| Crystal | Space group | System | Theory | Result |
|---|---|---|---|---|
| CdTiBr5Cl | - | sheet | GGA-PBEsol | mean distance to the nearest neighbour 2.484 Å; height between the outermost atoms 3.017 Å; lattice constant a 6.600 Å; lattice constant b 6.719 Å; mean distance from Cl to its 2 nearest neighbours 2.515 Å; mean distance from Br to its 2 nearest neighbours 2.623 Å |
| TiSnAs2Te2 | Imm2 | (100) surface, 3.6 Å film | GGA-PBE | mean distance to the nearest neighbour 2.587 Å; distance between the film's outermost nuclei 3.469 Å; shortest distance between two atoms 2.377 Å |
| Cd2Zn3S3Se2 (11-20) surface | R3m | d_slab = 6.0 Å | GGA-PBEsol | mean distance to the nearest neighbour 2.339 Å; distance between the film's outermost nuclei 4.440 Å; shortest distance between two atoms 2.237 Å |
| Hg3Se2Te (0 1 0) surface | Imm2 | d_slab = 13.6 Å | GGA-PBE | mean distance to the nearest neighbour 2.683 Å; distance between the film's outermost nuclei 11.80 Å; shortest distance between two atoms 2.640 Å |
| HfSn2SSe5 | Cm | sheet, 2 layers | r2SCAN+D3(BJ) | mean distance to the nearest neighbour 2.650 Å; height between the outermost atoms 9.459 Å; mean spacing of the layers 6.236 Å |
| YInP2 (11-20) surface | R-3m | d_slab = 6.0 Å | GGA-PBE | mean distance to the nearest neighbour 2.754 Å; distance between the film's outermost nuclei 4.070 Å; shortest distance between two atoms 2.705 Å |
| ScCoSi (0 1 0) surface | Pnma | d_slab = 3.9 Å | DFT-LDA | mean distance to the nearest neighbour 2.265 Å; distance between the film's outermost nuclei 2.249 Å; shortest distance between two atoms 2.191 Å |
| Pb2SSe (1 1 0) surface | P4/mmm | d_slab = 9.0 Å | r²SCAN | mean distance to the nearest neighbour 2.927 Å; distance between the film's outermost nuclei 6.015 Å; shortest distance between two atoms 2.847 Å |
| RuPtGeSi (0 0 1) surface | P21 | d_slab = 9.9 Å | r²SCAN | mean distance to the nearest neighbour 2.372 Å; distance between the film's outermost nuclei 9.382 Å; shortest distance between two atoms 2.292 Å |
| MoC (10-10) surface | P63/mmc | d_slab = 10.0 Å | GGA-PBEsol | mean distance to the nearest neighbour 2.133 Å; distance between the film's outermost nuclei 8.613 Å; shortest distance between two atoms 2.072 Å |
| PbSnSSe | R3m | (11-20) surface, 10.7 Å film | GGA-PBE | mean distance to the nearest neighbour 2.697 Å; distance between the film's outermost nuclei 8.415 Å; shortest distance between two atoms 2.618 Å |
| 4H-ZnSe (10-10) surface | P63mc | d_slab = 10.4 Å | r²SCAN | mean distance to the nearest neighbour 2.385 Å; distance between the film's outermost nuclei 9.748 Å; shortest distance between two atoms 2.289 Å |
| NbRuCoAl (1 1 0) surface | P4mm | d_slab = 8.7 Å | GGA-PBEsol | mean distance to the nearest neighbour 2.506 Å; distance between the film's outermost nuclei 6.671 Å; shortest distance between two atoms 2.388 Å |
| WSiC2 (11-20) surface | P3m1 | d_slab = 6.2 Å | GGA-PBEsol | mean distance to the nearest neighbour 1.883 Å; distance between the film's outermost nuclei 4.909 Å; shortest distance between two atoms 1.800 Å |
| Cu2O (1 1 1) surface | Pn-3m | d_slab = 9.8 Å | GGA-PBEsol | mean distance to the nearest neighbour 1.840 Å; distance between the film's outermost nuclei 8.723 Å; shortest distance between two atoms 1.818 Å |
| Ti3CN2 (0 0 1) surface | Immm | d_slab = 18.2 Å | GGA-PBE | mean distance to the nearest neighbour 2.096 Å; distance between the film's outermost nuclei 16.54 Å; shortest distance between two atoms 2.019 Å |
| B2 CoTi (1 1 0) surface | - | d_slab = 4.2 Å | GGA-PBE | mean distance to the nearest neighbour 2.382 Å; distance between the film's outermost nuclei 2.133 Å; shortest distance between two atoms 2.382 Å |
| TaNbC2 (11-20) surface | P-6m2 | d_slab = 9.2 Å | DFT-LDA | mean distance to the nearest neighbour 2.071 Å; distance between the film's outermost nuclei 7.872 Å; shortest distance between two atoms 2.005 Å |
| Mg2SSe (11-20) surface | P3m1 | d_slab = 12.5 Å | GGA-PBE | mean distance to the nearest neighbour 2.459 Å; distance between the film's outermost nuclei 10.95 Å; shortest distance between two atoms 2.367 Å |
| CuSnO2 | P4mm | sheet, 1 monolayer | rev-vdW-DF2 | mean distance to the nearest neighbour 2.018 Å; height between the outermost atoms 1.558 Å; lattice constant a 3.812 Å |
| AlN (10-10) surface | - | d_slab = 16.2 Å | r²SCAN | mean distance to the nearest neighbour 1.852 Å; distance between the film's outermost nuclei 14.24 Å; shortest distance between two atoms 1.761 Å |
| orthorhombic CaCl2 | Pnnm | (010) surface, 16.2 Å film | r²SCAN | mean distance to the nearest neighbour 2.716 Å; distance between the film's outermost nuclei 15.33 Å; shortest distance between two atoms 2.657 Å |
| CdHg4S5 (1 0 0) surface | I-4m2 | d_slab = 8.5 Å | GGA-PBE | mean distance to the nearest neighbour 2.512 Å; distance between the film's outermost nuclei 6.784 Å; shortest distance between two atoms 2.500 Å |
| MoSTe | Cm | sheet, 1 monolayer | PBE+D3(BJ) | mean distance to the nearest neighbour 2.504 Å; height between the outermost atoms 3.733 Å; lattice constant a 3.329 Å; lattice constant b 5.711 Å |